[DFT-HSE06] Ga4SiO8 (C2/m), (110) surface, 8.5 Å film: mean distance to the nearest neighbour = 1.777 Å, distance between the film's outermost nuclei = 7.636 Å, shortest distance between two atoms = 1.612 Å
[r²SCAN+D3(BJ)] HfNb2Se6 (C2/m), sheet, 1 layer: mean distance to the nearest neighbour = 2.607 Å, height between the outermost atoms = 3.350 Å, lattice constant a = 3.579 Å, lattice constant b = 18.65 Å
[DFT-r2SCAN] (11-20) BiIr2O6 surface (P-31m), 7.9 Å thick film (remark: not the ground state): mean distance to the nearest neighbour = 1.960 Å, distance between the film's outermost nuclei = 7.196 Å, shortest distance between two atoms = 1.827 Å
[DFT-r2SCAN] (001) ZrCu2Te3 surface (C2/m), 14.3 Å thick film: mean distance to the nearest neighbour = 2.599 Å, distance between the film's outermost nuclei = 12.72 Å, shortest distance between two atoms = 2.544 Å
[DFT-r2SCAN] (100) Si4CGe3 surface (I-42m), 7.9 Å thick film: mean distance to the nearest neighbour = 2.138 Å, distance between the film's outermost nuclei = 6.106 Å, shortest distance between two atoms = 1.942 Å
[DFT-r2SCAN] (101) IrTaCa surface (P4/nmm), 3.7 Å thick film: mean distance to the nearest neighbour = 2.588 Å, distance between the film's outermost nuclei = 2.785 Å, shortest distance between two atoms = 2.349 Å
[DFT-r2SCAN] (010) ZrSc5Sb6 surface (C2/m), 12.3 Å thick film: mean distance to the nearest neighbour = 2.886 Å, distance between the film's outermost nuclei = 10.72 Å, shortest distance between two atoms = 2.800 Å
[DFT-r2SCAN] (110) Ag3PdSc4 surface (P4/mmm), 9.4 Å thick film: mean distance to the nearest neighbour = 2.806 Å, distance between the film's outermost nuclei = 7.301 Å, shortest distance between two atoms = 2.666 Å
[DFT-r2SCAN] (110) SnAuMg2 surface (P4/mmm), 11.5 Å thick film: mean distance to the nearest neighbour = 2.883 Å, distance between the film's outermost nuclei = 9.293 Å, shortest distance between two atoms = 2.742 Å
[DFT-PBEsol] Ba2SrIn (I-4), (110) surface, 10.0 Å film: mean distance to the nearest neighbour = 3.401 Å, distance between the film's outermost nuclei = 9.000 Å, shortest distance between two atoms = 3.304 Å
[DFT-r2SCAN] (100) CrRuO4 surface (Cmmm), 12.6 Å thick film (remark: doubtful): mean distance to the nearest neighbour = 1.886 Å, distance between the film's outermost nuclei = 12.08 Å, shortest distance between two atoms = 1.812 Å
[DFT-r2SCAN] (010) CrMo4W4 surface (Fmmm), 9.3 Å thick film: mean distance to the nearest neighbour = 2.538 Å, distance between the film's outermost nuclei = 7.622 Å, shortest distance between two atoms = 2.321 Å
[DFT-r2SCAN] (0001) Al2Ga2Co3 surface (R-3m), 19.2 Å thick film: mean distance to the nearest neighbour = 2.415 Å, distance between the film's outermost nuclei = 17.66 Å, shortest distance between two atoms = 2.394 Å
[DFT-PBEsol] Zn2LaAs2, slab cut parallel to the (10-11) plane, ≈10-Å-thick layer with the outermost Zn substituted by Li, indices in the ordered crystal's lattice basis: mean distance to the nearest neighbour = 2.601 Å, height between the outermost atoms = 7.903 Å, distance from a replaced site to the nearest atom of the rest of the film = 2.504 Å
[DFT-HSE06] MgCdZnSe3 (P63mc), (10-10) surface, 10.8 Å film: mean distance to the nearest neighbour = 2.502 Å, distance between the film's outermost nuclei = 9.092 Å, shortest distance between two atoms = 2.346 Å
[DFT-HSE06] aragonite (calcium carbonate), (001) surface, 7.9 Å thick film: mean distance to the nearest neighbour = 1.492 Å, distance between the film's outermost nuclei = 6.811 Å, shortest distance between two atoms = 1.258 Å
[DFT-HSE06] (010) LiCNS surface (Pnma), 3.6 Å thick film: mean distance to the nearest neighbour = 1.497 Å, distance between the film's outermost nuclei = 2.524 Å, shortest distance between two atoms = 1.171 Å
[DFT-r2SCAN] (010) Zn2CuRh3 surface (Cmmm), 18.9 Å thick film: mean distance to the nearest neighbour = 2.557 Å, distance between the film's outermost nuclei = 17.05 Å, shortest distance between two atoms = 2.526 Å
[r²SCAN+D3(BJ)] InSb3STe5 (Cm), 2D sheet, 2L: mean distance to the nearest neighbour = 2.863 Å, height between the outermost atoms = 17.33 Å, mean spacing of the layers = 10.16 Å
[DFT-PBEsol] (001) Cr2CoSe4 surface (C2/m), 5.4 Å thick film (remark: doubtful: the cells may differ in a second way, such as a distortion that only some of them made, so their differences needn't come from the stated change): mean distance to the nearest neighbour = 2.283 Å, shortest distance between two atoms = 2.224 Å
[DFT-PBEsol] (11-20) Ge3Si6C surface (R3m), 5.6 Å thick film: mean distance to the nearest neighbour = 2.241 Å, distance between the film's outermost nuclei = 4.723 Å, shortest distance between two atoms = 1.603 Å
[DFT-r2SCAN] Ba2NiB2O6 (C2/m), (010) surface, 7.9 Å film: mean distance to the nearest neighbour = 1.648 Å, distance between the film's outermost nuclei = 7.673 Å, shortest distance between two atoms = 1.343 Å
[DFT-PBEsol] (001) Zn3Ni4Mn2 surface (C2/m), 22.1 Å thick film: mean distance to the nearest neighbour = 2.460 Å, distance between the film's outermost nuclei = 21.11 Å, shortest distance between two atoms = 2.420 Å
[DFT-r2SCAN] (100) Sr2Ca2SbBiO surface (I4mm), 11.9 Å thick film: mean distance to the nearest neighbour = 2.744 Å, distance between the film's outermost nuclei = 9.916 Å, shortest distance between two atoms = 2.317 Å